According to r2SCAN+rVV10, the tetragonal LaCuOS(101)/rhombohedral Al2O3(0001) interface has a work of separation (WoS) of 1.66 J m-2, a shortest distance across the interface of 1.76 Å and an interface dipole potential of -0.567 eV. According to r2SCAN+rVV10, tetragonal ClCu2Te in I-42d, tetragonal has a formation enthalpy of -0.26 eV per atom. At the r2SCAN+rVV10 level, the tetragonal AgLaOS(001)/rhombohedral CuGaO2(01-12) interface shows a work of separation (WoS) of 0.808 J m-2, a shortest distance across the interface of 2.38 Å and an interface dipole potential of -0.0365 eV. According to r2SCAN+rVV10, the C49 ZrSi2(010)/cubic SrO(100) interface has a shortest distance across the interface of 2.26 Å and an interface dipole potential of 2.72 eV. According to r2SCAN+rVV10, the cubic ScPd3(110)/B3 BeTe(110) interface (remark: this method failed a lab check: work of separation) has a work of separation (WoS) of 1.89 J m-2. At the r2SCAN+rVV10 level, the orthorhombic InSbS3(001)/cubic SrO(100) interface, lattice match 2 shows a work of separation (WoS) of 0.326 J m-2, a shortest distance across the interface of 2.97 Å and an interface dipole potential of 0.755 eV. At the r2SCAN level, a film of La on ZnSe(001) shows an interfacial energy σ of -4.47 J m-2. According to r2SCAN+rVV10 with HSE06 band edges, rhombohedral TlBiS2(10-14)/cubic InP(110), lattice match 3 has a hole barrier from TlBiS2 into InP of 0.329 eV and an electron barrier from InP into TlBiS2 of -0.656 eV.